{"formula": "Cs4SeTe", "sg": "R-3m, no. 166", "xc": "r2SCAN", "mass per unit volume [g/cc]": 3.707, "⟨dNN⟩ [Å]": 3.702, "unit-cell parameter a [Å]": 6.156, "lattice constant c [Å]": 30.22, "average first-shell bond length around the Cs site [Å]": 3.993}
{"formula": "Ga2AlSb3", "sg": "F222, no. 22", "xc": "HSE06", "calculated bandgap [eV]": 0.00}
{"formula": "NiAs-type NbS", "sg": "P63/mmc", "case": "+1% uniaxial strain along [1-100]", "xc": "r2SCAN", "frequency of the lowest Γ-point optical mode (negative values denote imaginary frequencies) [cm⁻¹]": 143.4}
{"formula": "LaTi2Mn3", "sg": "P4/mmm", "xc": "r2SCAN", "remark": "doubtful", "frequency of the lowest Γ-point optical mode (negative values denote imaginary frequencies) [cm⁻¹]": 62.17}